Calculated properties

At the r2SCAN+rVV10 level, the reaction Si-N + HF → Si-F + H-N of one molecule with one Si-N bond in amorphous Si28B24N54C8H10 cell representing SiBCN with 8 at.% H (at one 1.86 Å bond picked for a low transition state, with the attacked Si bonded to 3 N and 1 C, and the leaving N to 3 Si at angles of 107° and 119° to the bond, in the product) (remark: the glass is a bond-switching model; the attacked bond doesn't fully break) shows a distance from the attacked Si to the leaving N of 2.17 Å, a distance from the attacked Si to the molecule's F of 1.67 Å, a distance from the molecule's F to the transferred H of 2.48 Å and a distance from the leaving N to the transferred H of 1.02 Å.

At the r2SCAN+rVV10 level, the reaction Si-N + H2O → Si-OH + H-N of one molecule with one Si-N bond in SiN:H (amorphous, H content 20 at.%, model Si44N62H26) (product structure, from one representative bond of length 1.76 Å between the attacked Si (bound to 4 N) and the departing N (bound to 3 Si, at 120° and 122° to the bond)) (remark: the glass is a bond-switching model; other bonds change too; the attacked bond doesn't fully break) shows a distance from the attacked Si to the leaving N of 1.95 Å, a distance from the attacked Si to the molecule's O of 1.85 Å, a distance from the molecule's O to the transferred H of 2.00 Å and a distance from the leaving N to the transferred H of 1.03 Å.

According to r2SCAN+rVV10, the reaction Si-N + H2O → Si-OH + H-N of one molecule with one Si-N bond in non-crystalline Hf2Si2O5N2 (at one 1.7 Å bond picked as typical, with the attacked Si bonded to 2 O and 2 N, and the leaving N to 3 Si at angles of 122° and 123° to the bond, at the transition state) (remark: a learned potential made the glass; other bonds change too; the highest of 2 saddles; the attacked bond doesn't fully break; a higher saddle may lie on the way) has a distance from the attacked Si to the leaving N of 1.80 Å, a distance from the attacked Si to the molecule's O of 2.21 Å, a distance from the molecule's O to the transferred H of 1.81 Å and a distance from the leaving N to the transferred H of 1.06 Å.

According to r2SCAN+rVV10, the reaction Si-N + HF → Si-F + H-N of one molecule with one Si-N bond in amorphous Si4O5N2 (at one 1.73 Å bond picked as typical, with the attacked Si bonded to 2 O and 2 N, and the leaving N to 3 Si at angles of 131° and 131° to the bond, in the product) (remark: a learned potential made the glass; the attacked bond doesn't fully break) has a distance from the attacked Si to the leaving N of 1.91 Å, a distance from the attacked Si to the molecule's F of 1.71 Å, a distance from the molecule's F to the transferred H of 3.33 Å and a distance from the leaving N to the transferred H of 1.02 Å.

At the r2SCAN+rVV10 level, the reaction Si-N + H2O → Si-OH + H-N of one molecule with one Si-N bond in Si52N56H16 model of Si-rich a-SiN:H with 13% hydrogen content (at one 1.75 Å bond picked for a low transition state, with the attacked Si bonded to 3 N and 1 Si, and the leaving N to 1 H and 2 Si at angles of 109° and 123° to the bond, in the product) (remark: the glass is a bond-switching model; the attacked bond doesn't fully break) shows a distance from the attacked Si to the leaving N of 2.05 Å, a distance from the attacked Si to the molecule's O of 1.68 Å, a distance from the molecule's O to the transferred H of 2.32 Å and a distance from the leaving N to the transferred H of 1.02 Å.

At the r2SCAN+rVV10 level, the reaction Si-N + H2O → Si-OH + H-N of one molecule with one Si-N bond in non-crystalline Si2N2O (FS of the reaction at a single 1.79 Å bond chosen for low ETS, 4 N around the attacked Si and 3 Si around the leaving N, its other bonds at 93° and 156° to this one) (remark: a learned potential made the glass) shows a distance from the attacked Si to the leaving N of 2.68 Å, a distance from the attacked Si to the molecule's O of 1.64 Å, a distance from the molecule's O to the transferred H of 3.41 Å and a distance from the leaving N to the transferred H of 1.03 Å.

According to r2SCAN+rVV10, the reaction Si-N + HF → Si-F + H-N of one molecule with one Si-N bond in hydrogenated amorphous silicon carbonitride (SiCN:H) with 39% H (modelled as Si36N22C28H54) (at one 1.76 Å bond picked for a low transition state, with the attacked Si bonded to 1 H, 1 N and 2 C, and the leaving N to 3 Si at angles of 106° and 117° to the bond, with the molecule beside it, before it reacts) (remark: the glass is a bond-switching model) has a distance from the attacked Si to the leaving N of 1.80 Å, a distance from the attacked Si to the molecule's F of 3.12 Å, a distance from the molecule's F to the transferred H of 0.99 Å and a distance from the leaving N to the transferred H of 1.63 Å.

According to r2SCAN+rVV10, the reaction Si-N + NH3 → Si-NH2 + H-N of one molecule with one Si-N bond in amorphous Si40O40N18C10H14 cell representing SiOCN with 11 at.% H (at one 1.75 Å bond picked for a low transition state and for a low product, with the attacked Si bonded to 2 O and 2 N, and the leaving N to 3 Si at angles of 125° and 126° to the bond, with the molecule beside it, before it reacts) (remark: the glass is a bond-switching model) has a distance from the attacked Si to the leaving N of 1.75 Å, a distance from the attacked Si to the molecule's N of 3.92 Å, a distance from the molecule's N to the transferred H of 1.02 Å and a distance from the leaving N to the transferred H of 3.18 Å.

At the r2SCAN+rVV10 level, the reaction Si-N + NH3 → Si-NH2 + H-N of one molecule with one Si-N bond in hydrogenated amorphous silicon carbonitride (SiCN:H) with 21% H (modelled as Si46N32C26H28) (at one 1.84 Å bond picked for a low transition state, with the attacked Si bonded to 1 N and 3 C, and the leaving N to 3 Si at angles of 84° and 132° to the bond, in the product) (remark: the glass is a bond-switching model) shows a distance from the attacked Si to the leaving N of 3.01 Å, a distance from the attacked Si to the molecule's N of 1.74 Å, a distance from the molecule's N to the transferred H of 1.96 Å and a distance from the leaving N to the transferred H of 1.02 Å.

At the r2SCAN+rVV10 level, the reaction Si-N + HF → Si-F + H-N of one molecule with one Si-N bond in non-crystalline Si3N4 (product structure, from one representative bond of length 1.75 Å between the attacked Si (bound to 4 N) and the departing N (bound to 3 Si, at 113° and 123° to the bond)) (remark: a learned potential made the glass; other bonds change too; the molecule splits at another bond first; the attacked bond doesn't fully break) shows a distance from the attacked Si to the leaving N of 1.92 Å, a distance from the attacked Si to the molecule's F of 1.79 Å, a distance from the molecule's F to the transferred H of 2.40 Å and a distance from the leaving N to the transferred H of 1.04 Å.